Calculated properties

* ordered Hg0.5Zn0.5Se [P3m1, trigonal], -1.2% uniaxial strain along [1-100]: PET-OMat-S (machine-learned potential) elastic strain energy 0.597 meV per atom, applied uniaxial stress (σ > 0 for tension) -0.583 GPa
* ordered MoSe1.75Te0.25 [Cm, monoclinic]: rev-vdW-DF2 V/N 21.1 Å^3/atom
* InAl3P2As2 [Pmm2]: r2SCAN directionally averaged hole effective mass (harmonic mean) 0.294 m₀
* ordered MoS0.5Se1.5, two-dimensional structure, -3% uniaxial strain along a shortest lattice vector: vdW-DF-cx (remark: doubtful) ionisation energy 5.35 eV
* BeCdNF [P3m1, trigonal], at 5 GPa: PBEsol mean density of states in a window of roughly ±0.2 eV centred on EF 0.210 states/eV per atom, ⟨vF⟩ 1.975 10⁵ m/s
* MnGa4 [Im-3m, cubic]: r2SCAN (remark: doubtful) mean density of states in a window of roughly ±0.4 eV centred on EF 0.234 states/eV per atom
* Fe3Co [Cmmm, orthorhombic]: PBEsol V/N 10.9 Å^3/atom
* cubic perovskite NaMgF3: LDA computed Eg 5.64 eV